{"formula": "TiMoRu2", "sg": "P4/mmm", "case": "+1.6% biaxial strain in the (100) plane", "xc": "r²SCAN", "c [Å]": 6.652, "theoretical density [g/cc]": 9.675, "nearest-neighbor distance averaged over all atoms [Å]": 2.655, "minimum first-shell coordination distance d_min of Ti [Å]": 2.620, "longest center-to-vertex distance in the Ti coordination polyhedron [Å]": 2.620, "perpendicular strain ε⊥ along the (100) normal [%]": -1.180}
{"formula": "Sn₂IrRhBa", "sg": "P4/nmm", "xc": "MS-B86bl", "volume [Å³ per atom]": 23}
{"formula": "In₄Ag₅Ni", "sg": "C2/m", "case": "(001)-plane biaxial strain: +2.4%, cell clamped out of plane", "xc": "rMS-RPBEl", "N(E) within ~0.2 eV of EF [states/eV per atom]": 0.445}
{"formula": "La₂Hf₂O₇ (LHO)", "sg": "C2/m", "xc": "GW (G0W0@PBEsol)", "calculated band gap [eV]": 5.6, "experiment": "La2Hf2O7 (Fd-3m): band gap = 5.6 eV (film, photoconductivity)"}
{"formula": "ordered Cs₀.₅Na₀.₅Br", "sg": "P4/nmm", "case": "under biaxial strain of -1.5% in the (001) plane", "xc": "N12-SX", "calculated band gap [eV]": 5.0}
{"formula": "Cu₈CaBaP₄", "sg": "C2/m", "case": "under biaxial strain of +0.75% in the (100) plane", "xc": "PET-OMat-S (machine-learned potential)", "E_strain [meV per atom]": 0.790, "mean in-plane stress σ∥ (positive = tensile) [GPa]": 1.024}
{"formula": "SnGe₄C", "sg": "Cm", "xc": "r²SCAN", "calculated band gap [eV]": 0.0}
{"formula": "HgCdCu₄Br₈", "sg": "Amm2", "xc": "LDA", "electron band mass [mₑ]": 0.17}